| Crystal | Symmetry | Case | Method | Local magnetic moment on Y [Bohr magnetons] | Relaxation volume ΔV_rel [Å3] | Closest Y-Cu contact [Å] | Closest Y-Al contact [Å] |
|---|---|---|---|---|---|---|---|
| CuAl2 | I4/mcm | Y on Cu's site | r²SCAN | 0 | 28.7 | 2.61 | 2.74 |